First-principles data

[MS1] Pt₁₂Pd₃Ga (P4/mmm), neutral antisite palladium on the platinum sublattice (PdPt) (site 4 of 5), 32-site supercell, all Δμ = 0 relative to the elemental phases (remark: doubtful: it includes the strain energy of another functional's geometry): defect formation enthalpy ΔH_f = -0.05 eV
[PBEsol] CdHg₂Zn₂Se₅ (R3m): elastic stiffness constant C44 = 15.83 GPa, Poisson's ratio from the Hill-averaged bulk and shear moduli = 0.354, aggregate compressional wave velocity V_P = 3.452 km s⁻¹, v_t (polycrystal) = 1.642 km s⁻¹, Debye temperature (elastic) = 185.6 K
[LDA] BiIn₃Te₆, neutral antisite tellurium on the indium sublattice (TeIn) (6-fold site) in a sheet, 40 atoms per supercell (remark: doubtful): E_vac − E_F = 4.47 eV
[r2SCAN] Mg₂PdAu₃Zn₁₀ (Cm) (remark: doubtful): enthalpy of mixing ΔH_mix from the Immm end members MgPd₂Zn₅ and MgAu₂Zn₅ = 4.462 meV/atom
[r2SCAN] SrAgVTe₃ (P2₁/m): a-axis lattice constant = 8.315 angstrom, b-axis lattice constant = 4.268 angstrom, c-axis lattice parameter = 9.854 angstrom, calculated density = 6.203 g cm⁻³, mean NN distance = 2.885 angstrom, conventional-cell β = 105.6 °
[r2SCAN] Ta₅Mo (P3̄m1), manganese on the molybdenum site (MnMo), substituted fraction x = 1/6: energy of substitution = 0.81 eV
[LDA] RuPdGa₂ (Fm3̄m), neutral antisite palladium on the gallium sublattice (PdGa), 32 atoms per supercell: electronic DOS in a window of about ±0.4 eV centered on the Fermi energy = 0.396 states/eV per atom
[LDA] Ti₃ZnN (P6₃/mmc), (101̄0) facet, 14.7 Å thick film: calculated band gap E_g = 0.00 eV